{"compound": "AmCsCl₃", "space_group": "P4/mbm", "method": "r2SCAN+rVV10 shifted to the HSE06 gap", "ordinary refractive index at 589 nm": 1.95, "refractive index n in the crystallographic c direction at λ = 589 nm": 2.01}
{"compound": "AlHSe", "space_group": "Pnnm", "method": "r2SCAN+rVV10 shifted to the HSE06 gap", "refractive index n along [100] at λ = 589 nm": 2.24, "real part of the refractive index for E ∥ b at 589 nm": 2.20, "refractive index n in the crystallographic c direction at λ = 589 nm": 2.32}
{"compound": "Co₂BiNaF₈", "space_group": "Cmmm", "method": "r2SCAN+U shifted to the HSE06 gap", "refractive index n along [100] at λ = 589 nm": 1.61, "real part of the refractive index for E ∥ b at 589 nm": 1.59, "refractive index n in the crystallographic c direction at λ = 589 nm": 1.62}
{"compound": "beta-indium iodate", "method": "r2SCAN+rVV10 shifted to the HSE06 gap", "ordinary refractive index at 589 nm": 2.11, "refractive index n in the crystallographic c direction at λ = 589 nm": 2.02}
{"compound": "ZnSr₂O₂Br₂", "space_group": "I4/mmm", "method": "r2SCAN+rVV10 shifted to the HSE06 gap", "ordinary refractive index at 589 nm": 1.95, "refractive index n in the crystallographic c direction at λ = 589 nm": 1.98}
{"compound": "C11H7ClFN3O", "space_group": "Cc", "method": "r2SCAN+rVV10 shifted to the HSE06 gap", "real part of the refractive index for E ∥ b at 589 nm": 1.69, "refractive index at 589 nm for light polarized at 43° to a": 1.92, "589 nm refractive index for polarization 32° off the c-axis": 2.10}
{"compound": "SnFeNa₂S₄", "space_group": "I4̄", "method": "r2SCAN+rVV10 shifted to the HSE06 gap", "ordinary refractive index at 589 nm": 2.35, "refractive index n in the crystallographic c direction at λ = 589 nm": 2.30}
{"compound": "Ti₂I₃Cl", "space_group": "Pmn2₁", "method": "r2SCAN+U+rVV10 shifted to the HSE06 gap", "refractive index n along [100] at λ = 589 nm": 2.20, "real part of the refractive index for E ∥ b at 589 nm": 2.22, "refractive index n in the crystallographic c direction at λ = 589 nm": 2.09}
{"compound": "C₄H₈CdO₆", "space_group": "P2₁/c", "method": "r2SCAN+rVV10 shifted to the HSE06 gap", "589 nm refractive index for polarization 25° off the c-axis": 1.50, "refractive index at 589 nm for light polarized at 26° to a": 1.61, "real part of the refractive index for E ∥ b at 589 nm": 1.65}
{"compound": "ScKO₂", "space_group": "P6₃/mmc", "method": "r2SCAN shifted to the HSE06 gap", "ordinary refractive index at 589 nm": 1.91, "refractive index n in the crystallographic c direction at λ = 589 nm": 1.82}
{"compound": "PbBrCl", "space_group": "Pnma", "method": "r2SCAN+rVV10 shifted to the HSE06 gap", "refractive index n along [100] at λ = 589 nm": 2.42, "real part of the refractive index for E ∥ b at 589 nm": 2.44, "refractive index n in the crystallographic c direction at λ = 589 nm": 2.40}
{"compound": "SrCsPS₄", "space_group": "P2₁/m", "method": "r2SCAN+rVV10 shifted to the HSE06 gap", "589 nm refractive index for polarization 52° off the c-axis": 2.07, "real part of the refractive index for E ∥ b at 589 nm": 2.11, "refractive index at 589 nm for light polarized at 31° to a": 2.13}
{"compound": "NpY₃K₄Se₈", "space_group": "R3̄m", "method": "r2SCAN+rVV10 shifted to the HSE06 gap", "ordinary refractive index at 589 nm": 2.61, "refractive index n in the crystallographic c direction at λ = 589 nm": 2.27}
{"compound": "Ni(IO₃)₂·4H₂O", "space_group": "P2₁/c", "method": "r2SCAN+rVV10 shifted to the HSE06 gap", "real part of the refractive index for E ∥ b at 589 nm": 1.75, "refractive index at 589 nm for light polarized at 21° to a": 1.79, "589 nm refractive index for polarization 31° off the c-axis": 1.84}
{"compound": "Ba3Sc2AmO9", "space_group": "P-3m1", "method": "r2SCAN shifted to the HSE06 gap", "ordinary refractive index at 589 nm": 2.34, "refractive index n in the crystallographic c direction at λ = 589 nm": 2.33}
{"compound": "Pt₂ZrMgSb₂", "space_group": "I4̄2d", "method": "r2SCAN shifted to the HSE06 gap+SOC", "ordinary refractive index at 589 nm": 4.73, "refractive index n in the crystallographic c direction at λ = 589 nm": 4.74}
{"compound": "C₁₄H₇F₄NO", "space_group": "P1̄", "method": "r2SCAN+rVV10 shifted to the HSE06 gap", "refractive index at 589 nm in a direction 23° from the b axis": 1.52, "refractive index at 589 nm for light polarized at 29° to a": 2.07, "589 nm refractive index for polarization 14° off the c-axis": 2.59}
{"compound": "SrNaI₃", "space_group": "P6̄", "method": "r2SCAN shifted to the HSE06 gap+SOC", "ordinary refractive index at 589 nm": 1.85, "refractive index n in the crystallographic c direction at λ = 589 nm": 1.93}
{"compound": "KPrGeSe4", "space_group": "P21", "method": "r2SCAN+rVV10 shifted to the HSE06 gap", "refractive index approximately perpendicular to (001) at a wavelength of 589 nm": 2.47, "real part of the refractive index for E ∥ b at 589 nm": 2.61, "refractive index at 589 nm for light polarized at 3° to a": 2.63}
{"compound": "VSrAsO₆", "space_group": "P3̄1c", "method": "r2SCAN shifted to the HSE06 gap", "ordinary refractive index at 589 nm": 2.26, "refractive index n in the crystallographic c direction at λ = 589 nm": 2.08}
{"compound": "benitoite-type CdKP₃O₉", "method": "r2SCAN shifted to the HSE06 gap", "ordinary refractive index at 589 nm": 1.56, "refractive index n in the crystallographic c direction at λ = 589 nm": 1.58}
{"compound": "Zn₂Na₃SbO₆", "space_group": "C2/m", "method": "r2SCAN shifted to the HSE06 gap", "refractive index along c* at a wavelength of 589 nm": 1.78, "real part of the refractive index for E ∥ b at 589 nm": 1.85, "refractive index n along [100] at λ = 589 nm": 1.85}
{"compound": "AuNd₄LiO₈", "space_group": "Cmmm", "method": "r2SCAN shifted to the HSE06 gap", "refractive index n along [100] at λ = 589 nm": 2.18, "real part of the refractive index for E ∥ b at 589 nm": 2.00, "refractive index n in the crystallographic c direction at λ = 589 nm": 2.18}
{"compound": "Sr2BiAlS5", "space_group": "Cmc21", "method": "r2SCAN shifted to the HSE06 gap+SOC", "refractive index n along [100] at λ = 589 nm": 2.87, "real part of the refractive index for E ∥ b at 589 nm": 2.75, "refractive index n in the crystallographic c direction at λ = 589 nm": 2.76}